DFT-PBE predicts that tetragonal lithium thiogallate (I-42d) has a hole effective mass mh* harmonically averaged over directions of 0.588 m0, a shear modulus (VRH average) of 21.73 GPa, a Hill-averaged Young's modulus of 56.21 GPa, an elastic tensor component C11 of 64.34 GPa and an elastic tensor component C12 of 29.74 GPa.
DFT-r2SCAN predicts that In3GaP4 (Cm) has a hole effective mass mh* harmonically averaged over directions of 0.188 m0.
r2SCAN+rVV10 predicts that a free-standing 2D crystal of 2H-WSSe (3 layers) has a hole effective mass mh* harmonically averaged over directions of 1.161 m0.
DFT-PBEsol gives rhombohedral Li2 Sc2 Se3 Te1 (R3m) a hole effective mass mh* harmonically averaged over directions of 0.808 m0.
DFT (LDA) gives a free-standing 2D crystal of 6R-lead(II) iodide (2 layers) a hole effective mass mh* harmonically averaged over directions of 1.662 m0.
AM05 gives monoclinic Cl3 I1 Tl2 Zn1 (P2₁) a hole effective mass mh* harmonically averaged over directions of 1.549 m0, a shear modulus (VRH average) of 3.82 GPa, a Hill-averaged Young's modulus of 10.54 GPa, a Γ-point frequency of the computational cell's topmost phonon branch of 300.5 1/cm, a formation energy referenced to the P21 phases of Tl₂ZnI₄ and Tl₂ZnCl₄ of 14.54 meV atom⁻¹ and a Poisson's ratio (Voigt–Reuss–Hill average) of 0.378.
DFT-PBEsol predicts that AlIn2GaN4 (Cm) has a hole effective mass mh* harmonically averaged over directions of 0.249 m0.
r2SCAN+D3(BJ) predicts that monoclinic In4 S2 Se1 Te1 (Cm) has a hole effective mass mh* harmonically averaged over directions of 0.313 m0.
PBE+D3(BJ) predicts that Zr2N2ClBr (R3m) has a hole effective mass mh* harmonically averaged over directions of 0.968 m0.
TPSS gives orthorhombic C2 Ca1 O6 Sr1 (Pmc2₁) a hole effective mass mh* harmonically averaged over directions of 3.978 m0.
rSCAN gives tetragonal SrSnO3 (I4/mcm) (remark: doubtful) a hole effective mass mh* harmonically averaged over directions of 1.815 m0.
rSCAN gives a free-standing 2D crystal of orthorhombic antimony triselenide (Pnma) (1 layer) (remark: doubtful) a hole effective mass mh* harmonically averaged over directions of 0.546 m0.
PBE+D3(BJ) predicts that a free-standing 2D crystal of monoclinic Cl1 Ga2 I1 Te2 (P2/m) (2 layers) has a hole effective mass mh* harmonically averaged over directions of 0.385 m0.
LAK predicts that ScInN2 (Pmmn) has a hole effective mass mh* harmonically averaged over directions of 0.595 m0.
DFT-PBE gives rhombohedral Br3 Cl1 Li1 Na3 (R3m) (remark: doubtful) a hole effective mass mh* harmonically averaged over directions of 2.558 m0.
DFT-PBEsol predicts that Hg3Mg3Se4S2 (Cm) has a hole effective mass mh* harmonically averaged over directions of 0.177 m0 and a formation energy referenced to the P3m1 phases of HgMgS₂ and HgMgSe₂ of 1.596 meV atom⁻¹.